DFT results

When a C atom (bonded to 3 H and C; one of 3 alike) of intact adsorbed GaEt3 on clean (111) surface of copper (surface coverage 1.14 nm⁻²) is calculated with r²SCAN on r²SCAN+rVV10 geometries, the ground-state Bader charge of C is 0.03 e, the final-state Bader charge of C, including the core-hole charge is -1.09 e and the extra electrons in the adsorbate's Bader volumes with the core hole relative to the ground state (overestimate of charge transfer) is 0.45.
When the reaction O-H* + MoOCl4 → O-MoOCl3* + HCl at a full inhibitor layer of acetic acid (bound by AcOH + OH* → C2H3O2* + H2O; 5.4 per nm²), less one molecule per cell, on amorphous Al2O3 with 7.2 OH per nm² (1.11 nm² cell) is calculated with HSE06-D3(BJ)//r²SCAN+rVV10 (remark: not checked against measurements; a surface atom is drawn up, over an unknown barrier; an unconfirmed saddle; one patch of a glass that a learned potential made; the reference layer relaxed to a lower form; the slab has a lower form), the apparent barrier (transition state vs. separated reactants) is 0.78 eV, the E_a from the adsorbed state is 1.81 eV and the ΔE_TS = E_TS(with inhibitor) − E_TS(without inhibitor), best site on each surface is 2.16 eV.
We ran r²SCAN+rVV10 on rescaled rev-vdW-DF2 geometries on near-surface diffusion of atomic N into the Mo(111) slab (N areal density 1.9 nm⁻², from the energetically preferred site in the top 2.15 Å to that 2.15–4.3 Å below the surface) and found that its overall activation barrier E_a (not ZPE-corrected) is 1.17 eV.
When gaseous Sr(C5Me5)⁻ (singlet, anion of: (pentamethylcyclopentadienyl)strontium) is calculated with ωB97X-D3(BJ), the zero-point energy is 6.012 eV.
We ran LAK on r²SCAN geometries on a Zn atom (with a share of the trapped electrons; neighbours O at 1.99, 2.00 and 2.18 Å; nearest metal Ga at 2.51 Å; 1.81 Å from the defect) at an O vacancy (charge 0; the missing O was bonded to 1 In, 1 Ga and 2 Zn; nearest metals Ga at 1.7 Å, Zn at 1.8 Å, Zn at 2.3 Å, In at 2.4 Å and Zn at 3.2 Å) in amorphous InGaZnO4 (remark: such values missed their lab check; a learned potential made the glass; the sign means little, as η is near 1) and found that its C_Q(⁶⁷Zn) is 18.3 MHz and its quadrupolar asymmetry parameter η_Q is 0.84.
When bismuth-site lanthanum in BiSbTe3 (P2/m) (ordered phase of the alloy) is calculated with DFT-HSE06, the closest lanthanum–tellurium distance, charge state 0 is 3.19 angstrom and the off-center displacement of La (charge state 0) is 0.05 angstrom.
We ran HSE06-D3(BJ)//r²SCAN+rVV10 on the reaction O-H* + HfCp2Me2 → O-Hf(C5H5)2Me* + CH4 (HfCp2Me2 = bis(cyclopentadienyl)dimethylhafnium) on a-HfO2 with an OH site density of 6.7 sites/nm² (in-plane cell area 1.19 nm²) (remark: not checked against measurements; one patch of a glass that a learned potential made) and found that its reaction energy before product desorption, relative to the separated reactants is -2.77 eV, its reaction energy to the fully separated products, referenced to the separated reactants is -2.41 eV and its desorption energy of the gaseous by-product is 0.36 eV.
We ran ωB97M-V//ωB97X-D3(BJ) on the gas-phase dissociation SiMe2(OSiMe3)⁻ → SiMe2 + OSiMe3⁻ (remark: not checked against measurements) and found that its ΔE of dissociation at 0 K is 2.65 eV.
We ran PBE0-D3(BJ) on the gas-phase reaction AlBr3 + H2O → AlBr2(OH) + HBr (remark: not checked against measurements; the saddle lies below the separated products; the reactants first form a complex; the barrier from the reactants' complex may be much higher) and found that its apparent enthalpy barrier of the single step at 298 K, relative to infinitely separated reactants is -10.5 kJ mol⁻¹ and its ΔS‡ (298 K, 1 bar), one step, relative to separated reactants is -126 J/(mol K).
We ran optB88-vdW//r²SCAN+rVV10 on the reaction O-H* + MoO2Cl2 → O-MoO2Cl* + HCl at a full inhibitor layer of (dimethylamino)trimethylsilane (bound by SiMe3(NMe2) + H* → SiC3H9* + C2H7N; 0.7 per nm²) on methylated a-SiO2 (SiOCH model) with 2.8 Si-CH3 and 1.4 OH per nm² (in-plane cell area 1.45 nm²) (remark: not checked against measurements; one patch of a glass that a learned potential made; the slab may have a lower form) and found that its apparent barrier (transition state vs. separated reactants) is 0.50 eV, its E_a from the adsorbed state is 1.12 eV, its reaction energy before product desorption, relative to the separated reactants is -0.09 eV and its reaction energy to the fully separated products, referenced to the separated reactants is 0.21 eV.
We ran HISS on V_O near the a-Al2O3/a-SiO2 interface (5.2 Å from interface 1 in a-Al2O3, coordinated by 4 Al) (remark: one site in one model; a metastable level in HSE06; the glass itself may hold the carrier; not converged with the cell's size; the same calculation in HSE06 missed its lab check) and found that its (-1/-2) charge transition level above the a-Al2O3 VBM is 5.58 eV.
We ran rev-vdW-DF2 on Ti(CH3NCH2)(N(CH3)2) adsorbed on Si/Ti-terminated C54-TiSi2(131) (axes a < b < c) and found that its Bader net charge Q_ads is 0.00 e, its work function change upon adsorption at one adsorbate per 1.11 nm² is -0.74 eV and its highest harmonic vibrational frequency of the adsorbate is 3012 cm-1.